| Compound | Space group | Method | Remark | Energy of mixing from Sr2AlNbO6 and Ba2AlNbO6 in the P4/mmm structure [meV/atom] |
|---|---|---|---|---|
| ordered Ba$_{0.5}$Sr$_{1.5}$AlNbO$_{6}$ | I4mm, no. 107 | r2SCAN meta-GGA | doubtful: the cell and its end members may not have kept one structure | 2.839 |